With GAM, we obtain for the (100) surface of Ba2CdP2 (space group Cmc21) (8.9 Å film) (remark: doubtful: it includes the strain energy of another functional's geometry) a surface energy of 0.65 J/m². Calculations on Ta(Rh) in CsCl-type InRh (1 out of 16) with r²SCAN yield a density of states within about 0.4 eV of the Fermi level of 0.505 states/eV per atom. Calculations on Sn3Pt2IrRu3Ti3 (space group Imm2, orthorhombic) with MACE-MPA-0 (machine-learned potential) yield a transverse speed of sound in a polycrystal of 2.516 km/s and an elastic Debye temperature of 334.1 K. With HSE, we obtain for B(Si) in modified spinel zinc silicate (1 out of 4) (remark: doubtful: it includes the strain energy of another functional's geometry) a substitution energy of 4.76 eV. Calculations on RuCs2O2Cl4 (space group I4/mmm, tetragonal) with MS-PBEl (remark: doubtful: it includes the strain energy of another functional's geometry) yield a formation energy of -1.25 eV per atom. Calculations on NiFe2B (100) (space group Pnma, orthorhombic) (7.9 Å thick film) with GGA-PBEsol yield a surface energy of 3.39 J/m². With HISS, we obtain for Fe2BaH6 (10-11) (space group P6/mmm, hexagonal) (6.2 Å thick film) a largest spin moment on one atom of 2.994 μB. Calculations on a neutral In vacancy in famatinite-type InGa3P4 (space group I-42m) (32-atom cell, from the pure elements) with PET-OMat-S (machine-learned potential) yield a formation energy of 3.84 eV.